Cs2PdO2 [Cmc21] was studied in r2SCAN+D3(BJ)-ATM, where its E_f equals -1.07 eV per atom. Within r2SCAN, Au2AgZn [P4/mmm] (at a pressure of 3 GPa) is found to have an average volume per atom of 16.1 Å³/atom. Within PBEsol, ordered LiZnAs0.5P0.5 [Cm] (ε_[100] = -1.2%, uniaxial) (remark: doubtful) is found to have a one-third of the trace of the high-frequency dielectric tensor of 12.66 and a long-wavelength index of refraction (isotropic average) of 3.558. ordered Cs0.5Rb0.5NaS [P4mm] was studied in r2SCAN, where its calculated electronic band gap equals 2.96 eV. CsCuC2 [P4/mmm] was studied in SG4, where its VRH shear modulus G equals 12.86 GPa, its VRH Young's modulus equals 33.55 GPa, its second-order elastic constant C11 equals 24.13 GPa, its second-order elastic constant C12 equals 13.47 GPa and its second-order elastic constant C13 equals 0.31 GPa. GaAl2PAs2 [I-4m2] (ε_[001] = -2%, uniaxial) was studied in WC, where its calculated lowest direct bandgap equals 1.241 eV. Within r2SCAN, Au2CuAl [P4/mmm] is found to have a density of states within about 0.2 eV of the Fermi energy of 0.253 states/eV per atom, a Fermi velocity averaged over the Fermi surface of 11.55 10⁵ m/s, a Drude ħω_p (rms average over x, y and z) of 8.292 eV, a ħω_p,ab of 8.426 eV, a Drude ħω_p (c-axis component) of 8.018 eV and a directionally averaged resistivity–mean free path product of 8.869 10⁻¹⁶ Ω m². ScTlSSe [P-6m2] was studied in r2SCAN (remark: doubtful), where its electron effective mass m* equals 0.47 m_e. Sr6Ag3Al2Sn [C2] was studied in PBEsol, where its calculated electronic band gap equals 0.00 eV. Within MACE-MPA-0 (machine-learned potential), TiCoRuCu [F-43m] is found to have an average volume per atom of 13.0 Å³/atom. Within HSE06, CsBrCl [C2/m] is found to have a calculated electronic band gap of 3.79 eV. Within LDA, Ge4Si3C [Pm] is found to have a density of states within about 0.4 eV of the Fermi energy of 0.171 states/eV per atom.